First-principles data

r²SCAN+rVV10 predicts that monoclinic NiCrTe2 (No. 14) has a max. atomic-sphere spin moment ms of 3.10 Bohr magnetons and a ΔE (lowest non-altermagnetic order minus lowest altermagnetic order) of -89 meV per magnetic atom.
r²SCAN+U predicts that triclinic Mg3Mn3O4(BO3)2 (No. 1) has a 3d-projected electron count per Mn site in the occupied bands of 5.0, an occupied Mn 3d band center relative to the valence band maximum of -3.78 eV, a 2p-projected electron count per B site in the occupied bands of 1.0, an occupied B 2p band center relative to the valence band maximum of -6.24 eV, a 2p-projected electron count per O site in the occupied bands of 5.2 and an occupied O 2p band center relative to the valence band maximum of -4.40 eV.
r2SCAN predicts that La2Ir4SnSi3 (P-4m2) has a principal EFG component Vzz at the La site of 9.16 ×10²¹ V/m², a La-site field-gradient asymmetry parameter of 0.03, a magnitude of the La quadrupole coupling constant of 45.6 MHz, a highest NQR transition frequency for La of 9.78 MHz, a principal EFG component Vzz at the Sn site of -12.7 ×10²¹ V/m² and a Sn-site field-gradient asymmetry parameter of 0.00.
r²SCAN+U predicts that orthorhombic Co2O3 (No. 60) has a mean Bader effective charge QB of Co of 1.51 e and a mean Bader effective charge QB of O of -1.01 e.
r²SCAN+rVV10 gives Ca5PbSe6 (C2/m) a principal EFG component Vzz at the Pb site of 1.03 ×10²¹ V/m² and a Pb-site field-gradient asymmetry parameter of 0.08.
r2SCAN predicts that orthorhombic Ba2CuF6 (No. 64) has a linear pressure coefficient of Eg of -73.3 meV/GPa, a theoretical hydrostatic deformation potential of the gap (dE_g/dlnV) of 4.43 eV, a theoretical slope of the minimum direct gap vs. ln(V/V0) of 4.41 eV, a d(log moment)/d(log volume) of 0.09 and a B of 60.5 GPa.
r2SCAN gives K3Ag (Fm-3m) a formation energy per atom of 0.2 eV atom⁻¹.
r2SCAN gives CaNi4Au8 (I4/mmm) a theoretical band gap of 0.0 eV.